[HSE] orthorhombic titanium monosilicide (Cmcm, #63), (010) face, t_film = 14.0 Å (remark: doubtful: it includes the strain energy of another functional's geometry): surface formation energy = 2.11 J m⁻²
[HSE] tetragonal ordered W0.75Mo0.25 (I4/mmm, #139), (100) face, t_film = 11.1 Å (remark: doubtful: it includes the strain energy of another functional's geometry): surface formation energy = 3.68 J m⁻²
[rev-vdW-DF2] SrZnGa2 (Cmcm), (001) surface, 13.4 Å film (remark: doubtful: it includes the strain energy of another functional's geometry): surface formation energy = 0.55 J m⁻²
[r²SCAN] orthorhombic PtSi (Pnma), (110) surface, 4.5 Å film: surface formation energy = 1.53 J m⁻²
[HSE] orthorhombic Mg2InBi (Pmmn, #59), (100) face, t_film = 8.0 Å (remark: doubtful: it includes the strain energy of another functional's geometry): surface formation energy = 0.29 J m⁻²
[SevenNet-0 (machine-learned potential)] Nb2CN (Cmc21), (110) surface, 12.4 Å film: surface formation energy = 1.83 J m⁻²
[r²SCAN+D3(BJ)-ATM] orthorhombic ordered LaP0.2As0.8 (Immm, #71), (010) face, t_film = 9.1 Å: surface formation energy = 0.76 J m⁻²
[GGA-PBEsol] Pd2AgCu3 (P4/mmm), (101) surface, 8.5 Å film: surface formation energy = 1.84 J m⁻²
[HSE03] rhombohedral Y4CuZn2Ga (R-3m, #166), (11-20) face, t_film = 7.4 Å (remark: doubtful: it includes the strain energy of another functional's geometry): surface formation energy = 1.09 J m⁻²
[DFT-LDA] tetragonal ordered Cd0.8Hg0.2Se (I-4m2, #119), (100) face, t_film = 6.5 Å (remark: doubtful: it includes the strain energy of another functional's geometry): surface formation energy = 0.49 J m⁻²
[HSE12] Sr2SbBr (I41/amd), (101) surface, 11.6 Å film (remark: doubtful: it includes the strain energy of another functional's geometry): surface formation energy = 0.37 J m⁻²
[GGA-PBEsol] KSnBr3 (Cmcm), (100) surface, 6.4 Å film: surface formation energy = 0.21 J m⁻²
[PET-OMat-S (machine-learned potential)] KAgC2 (P4/mmm), (110) surface, 9.0 Å film: surface formation energy = 0.11 J m⁻²
[HSEsol] tetragonal gallium antimonide (I-4m2, #119), (100) face, t_film = 5.5 Å (remark: doubtful: it includes the strain energy of another functional's geometry): surface formation energy = 0.31 J m⁻²
[vdW-DF2] SnZnO2 (Pm), (010) surface, 5.1 Å film (remark: doubtful: it includes the strain energy of another functional's geometry): surface formation energy = 0.56 J m⁻²
[GGA-PBEsol] monoclinic ordered Mg0.5Hg0.5S (Cm, #8), (010) face, t_film = 3.8 Å: surface formation energy = 0.35 J m⁻²